Calculated properties

Calculations on the reaction 1/2 F2(g) → F(surface) on initially bare 4H-SiC(11$\bar{2}$0) slab + 1.9 F nm⁻² (1.07 nm² cell) with HSE06//r²SCAN+rVV10 (remark: r2SCAN+rVV10 missed its lab check on metals) yield a mean energy change of the reaction on going from zero to this coverage of -4.53 eV.
With ωB97M-V//r²SCAN+rVV10, we obtain for the reaction H2(g) + Cl* → H* + HCl(g) (exchange with a surface group; the molecule's H atom bonds to the surface group's Cl atom, and the rest of the molecule stays on the surface) at a surface In atom on otherwise clean mixed-dimer InP(001)-(2×4) surface (a neighbouring P bears H, 2.77 nm² cell) (remark: not checked against measurements) an adsorption energy before reaction (negative if bound) of -0.09 eV, an energy change on going from the separated reactants to the separated products of 1.15 eV, an E$_{rxn}$ with the gaseous product still adsorbed, relative to the separated reactants of 0.95 eV and an energy cost of desorbing the gaseous product from the surface of 0.21 eV.